compound & symmetry & theory & result \\
\hline
Ca2Pt2P & C2/c, No. 15 & r²SCAN & NN Pt–P separation 2.41 Å; NN Ca–Pt separation 2.93 Å \\
Sc6Co2Ir & Immm, No. 71 & r²SCAN & Co–Co nearest-neighbor distance 2.11 Å; NN Sc–Co separation 2.53 Å; NN Sc–Ir separation 2.71 Å \\
Ni4Rh3 & I4/mmm, No. 139 & r²SCAN & Ni–Ni nearest-neighbor distance 2.48 Å; NN Ni–Rh separation 2.58 Å \\
Zr2Zn2InGa & P-6m2 & r²SCAN & NN Zn–Ga separation 2.55 Å; NN Zn–In separation 2.55 Å; NN Zr–Zn separation 2.99 Å \\
CdZnCl4 & C2/m, No. 12 & r2SCAN+rVV10 & NN Zn–Cl separation 2.45 Å; NN Cd–Cl separation 2.61 Å \\
Rb4(O2)2Cl & P2/m, No. 10 & r2SCAN+rVV10 & O–O nearest-neighbor distance 1.33 Å; NN Rb–O separation 2.61 Å; NN Rb–Cl separation 3.09 Å \\
AsP3 & Cm, No. 8 & r2SCAN+rVV10 & P–P nearest-neighbor distance 2.23 Å; NN As–P separation 2.33 Å \\
Au3NbTe2Se2 & Cmm2, No. 35 & r2SCAN+rVV10 & NN Nb–Se separation 2.49 Å; NN Au–Se separation 2.59 Å; NN Au–Te separation 2.67 Å \\
Ca2Pd4Ge3Bi & P-4m2, No. 115 & r²SCAN & NN Pd–Ge separation 2.42 Å; NN Pd–Bi separation 2.74 Å; NN Ca–Pd separation 3.29 Å \\
BaPdP2O7 & Pnma, No. 62 & r²SCAN & NN P–O separation 1.48 Å; NN Pd–O separation 2.01 Å; NN Ba–O separation 2.62 Å \\
MgAl4VO8 & R3m & r2SCAN+U & NN Al–O separation 1.82 Å; NN Mg–O separation 1.92 Å; NN V–O separation 2.05 Å \\
L21 YbPd2Sn & - & r²SCAN & NN Pd–Sn separation 2.91 Å; NN Yb–Pd separation 2.91 Å \\
Hf2Zr13 & P-1 & r²SCAN & NN Hf–Zr separation 2.90 Å; Zr–Zr nearest-neighbor distance 2.90 Å \\
TiNi2Pd & P4/mmm, No. 123 & r²SCAN & NN Ni–Pd separation 2.60 Å; NN Ti–Ni separation 2.60 Å \\
Sr2B2O5 & Immm & r²SCAN & NN B–O separation 1.37 Å; NN Sr–O separation 2.50 Å \\
In4As3Te & I-42m, No. 121 & r2SCAN+rVV10 & NN In–As separation 2.66 Å; NN In–Te separation 2.92 Å \\
LaSc2Cu2Ga2 & R-3m, No. 166 & r²SCAN & NN Cu–Ga separation 2.51 Å; NN Sc–Cu separation 2.73 Å; NN La–Ga separation 3.32 Å \\
Sr4Pd & Pm-3m, No. 221 & r²SCAN & NN Sr–Pd separation 3.05 Å; Sr–Sr nearest-neighbor distance 4.32 Å \\
LaIr2Si4 & Pnma, No. 62 & r²SCAN & NN Ir–Si separation 2.46 Å; NN La–Si separation 2.93 Å \\
Mg6IrPd5 & Cmmm & r²SCAN & NN Mg–Ir separation 2.68 Å; NN Mg–Pd separation 2.70 Å \\
CaMgAuAl & Cmc21 & r²SCAN & NN Au–Al separation 2.66 Å; NN Mg–Au separation 2.70 Å; NN Ca–Au separation 2.97 Å \\
Ba3U2PuO9 & Cm, No. 8 & r2SCAN+U & NN U–O separation 2.08 Å; NN Pu–O separation 2.28 Å; NN Ba–O separation 2.70 Å \\
La2Ni4AuSn3 & P-4m2 & r²SCAN & NN Ni–Sn separation 2.51 Å; NN Ni–Au separation 2.57 Å; NN La–Ni separation 3.34 Å \\
ScZr5 & P-62m, No. 189 & r²SCAN & Zr–Zr nearest-neighbor distance 3.17 Å; NN Sc–Zr separation 3.19 Å \\
La2Rh5Zn12 & R-3m & r²SCAN & NN Rh–Zn separation 2.55 Å; Rh–Rh nearest-neighbor distance 2.60 Å; NN La–Rh separation 2.93 Å \\
Hf3Zr5N2 & Ibam, No. 72 & r²SCAN & NN Hf–N separation 2.20 Å; NN Zr–N separation 2.26 Å; Zr–Zr nearest-neighbor distance 3.14 Å \\
BaAu10In & Pmmm, No. 47 & r²SCAN & Au–Au nearest-neighbor distance 2.75 Å; NN Au–In separation 2.89 Å; NN Ba–Au separation 3.36 Å \\
TlScPuBr6 & P-31c, No. 163 & r2SCAN+U & NN Sc–Br separation 2.69 Å; NN Pu–Br separation 2.99 Å; NN Tl–Br separation 3.32 Å \\
GdHgSbO & P4/nmm, No. 129 & r²SCAN & NN Gd–O separation 2.34 Å; NN Hg–Sb separation 2.94 Å \\
Al2CO & P-4m2 & r²SCAN & NN Al–C separation 1.91 Å; NN Al–O separation 1.96 Å \\
Ba2Au6Si3 & P-62m & r²SCAN & NN Au–Si separation 2.49 Å; NN Ba–Au separation 3.23 Å \\
Ni3OF5 & P21, No. 4 & r2SCAN+U & NN Ni–O separation 1.93 Å; NN Ni–F separation 1.99 Å \\